formula	symmetry	system	method	remark	E_vac − E_F [eV]
(100)-oriented UBN surface	Cmcm, orthorhombic	3.5 Å film	r2SCAN	-	3.12
(101)-oriented Zr₄CuAs surface	P4/mcc, tetragonal	6.2 Å film	HSE12	-	3.48
(100)-oriented ScB₄ surface	P4/mbm, tetragonal	13.8 Å film	HSE06	-	4.21
HfN	-	film, in (112̄0) orientation,, about 8 Å thick, with Ti for the outermost Hf	r2SCAN	-	3.35
Ta₄Co₅	-	film, in (100) orientation,, about 12 Å thick ({110} on the underlying cubic axes), with Ru for the outermost Co	rev-vdW-DF2	-	4.38
(001)-oriented Sr₂Pt₂Al₃ surface	C2/m, monoclinic	19.4 Å film	LDA	-	3.07
(101̄1)-oriented RhPt₂Al₄ surface	R3̄m, rhombohedral	10.8 Å film	optB88-vdW	-	4.28
(110)-oriented Heusler alloy TiRu₂Ge surface	-	10.6 Å film	TASK	-	3.89
V5Mo2	-	(100) film, about 9 Å thick ({332} on the underlying cubic axes), with Ta for the outermost V	HISS	-	3.58
Nb₂CSe₂	-	free-standing 2D crystal	HSE06	doubtful	5.18
(110)-oriented V₃W₂Al surface	P4/mmm, tetragonal	8.8 Å film	HSE06	-	4.96
TaNi₂P₂	-	film, in (112̄0) orientation,, about 15 Å thick (on the ordered crystal's own axes)	vdW-DF-C09	-	4.79
HfTiV₂Se₈	-	neutral Hf_V defect in a sheet, 36-atom cell	HISS	doubtful: this k-mesh is coarse for a metal	6.13
Ge2Te3	P-31m	sheet, 2 layers	LDA	-	5.18
(110)-oriented Pt₃Zn₂ surface	P4/mmm, tetragonal	7.9 Å film	r2SCAN	-	4.99
(110)-oriented Si₂C surface	I4₁/amd, tetragonal	8.0 Å film	PBEsol	-	5.07